DFT results

## BaPdTe (P63/mmc, No. 194)
r2SCAN+rVV10 results
band-gap shift per unit pressure: 9.4 meV/GPa
calculated band gap volume deformation potential: -0.52 eV
calculated volume deformation potential of the minimum direct band gap: -1.95 eV
bulk modulus: 55.3 GPa

## Sc4Pd2PtAu (R-3m, No. 166)
DFT (r2SCAN) results
avg. Bader vol. (Sc): 10.7 Å^3
avg. Bader vol. (Pd): 23.9 Å^3
avg. Bader vol. (Pt): 27.6 Å^3
avg. Bader vol. (Au): 27.5 Å^3

## K2TaCl4F2 (C2/m, No. 12)
hybrid DFT (HSE06) results
calculated min. direct gap: 2.49 eV

## NiPt2Se6 (C2/m, No. 12)
r2SCAN+rVV10 results
ρλ along the worst axis: 255 ×10⁻¹⁶ Ω m²

## Cs2GaH3P4O14 (P21/c, No. 14)
DFT (r2SCAN) results
band gap Eg neglecting spin-orbit coupling (r2SCAN): 5.93 eV

## AsP2BrO8 (C2/m, No. 12)
r2SCAN shifted to the HSE06 gap results
refractive index (589 nm, 36° from c): 1.64
index of refraction for b-polarized light (589 nm): 1.64
real part of the refractive index at 589 nm with the electric field 47° off the a axis: 1.90

## A-type Ho2O3
DFT (r2SCAN) results
Ho 5d PDOS per atom integrated over occupied states: 1.2
DOS-weighted average of E − E_VBM over occupied Ho 5d states: -2.47 eV
O 2p PDOS per atom integrated over occupied states: 4.9
DOS-weighted average of E − E_VBM over occupied O 2p states: -1.78 eV

## BiPSe4 (C2/c, No. 15)
r2SCAN+rVV10 results
avg. Bader vol. (Bi): 27.0 Å^3
avg. Bader vol. (P): 15.2 Å^3
avg. Bader vol. (Se): 35.1 Å^3